Simulation summary

At the DFT-PBE level, Zn2InAl3O8 in R-3m, rhombohedral shows a CBM effective mass of 0.30 m_0.
According to DFT (LDA), HgZnSSe in R3m, rhombohedral (uniaxially strained by -2.4% along [0001]) (remark: without LO-TO splitting) has a top zone-centre optical mode of 310 1/cm.
According to rev-vdW-DF2, AlBNAs in R3m, rhombohedral (pressure: 0.5 GPa) has a N(E) within ~0.2 eV of EF of 0.146 states/eV per atom.
At the DFT-PBEsol level, ZrHf7Si8 in Pmmm, orthorhombic shows a mean atomic volume of 17 Å^3/atom.
According to revPBE+D3, MgCd2SeTe2 in P3m1, trigonal has a bulk elastic modulus of 42 GPa.
According to DFT (LDA), a 2D form of PtSn2S6 has an EA of 5.1 eV.
According to DFT-PBEsol, WPt6Al6 in Cm (-1% biaxial strain in the (001) plane) has a longest W bond length in the first coordination shell of 3.343 Å and a lattice strain perpendicular to the (001) planes of 0.972 %.
According to DFT-r2SCAN, BC8 tin has a N(E) within ~0.2 eV of EF of 0.249 states/eV per atom.